DFT results

Formula  Symmetry  Case  experimental value  Method  Remark  VBM depth below vacuum [eV]
AlN (10-10) surface  -  5.4 Å slab  AlN (P63mc): ionisation energy 9.5 eV (air-exposed epitaxial film, unchanged after sputter and anneal, synchrotron ARUPS)  LAK  -  5.92
KSbSe2 (001) surface  P2/c  6.3 Å slab  -  LDA  -  5.10
Al2AsSb (11-20) surface  R3m  6.3 Å slab  -  PBE  -  5.06
GeSb2Te4  R3m  2D form, N = 2 layers  -  RPBE  doubtful  4.87